{"formula": "Ir", "sg": "Fm-3m", "case": "step along [1-10] on the (110) surface, unreconstructed, one layer high, from the vicinal (5 5 -1) surface with terraces 9.6 Å wide", "xc": "LDA on rescaled PBEsol geometries", "remark": "rough, as it depends on the slab's thickness; such dipoles came out smaller than the few measured ones", "step-edge dipole p_step per unit cell along the step (positive if the work function drops) [D]": -0.039}
{"formula": "titanium mononitride (TiN)", "sg": "Fm-3m", "case": "type-B close-packed step edge with a triangular microfacet on the Ti-terminated (111) face, unreconstructed single-layer step, vicinal (332) surface, terrace width 13.8 Å, second most stable edge termination in PBEsol at mid-range chemical potentials, lowest-coordinated atom Ti (CN 2), deficit of 0.33 N atoms per period relative to bulk and terraces", "xc": "GGA-PBEsol", "remark": "such dipoles came out smaller than the few measured ones", "step-edge dipole p_step per unit cell along the step (positive if the work function drops) [D]": 0.512}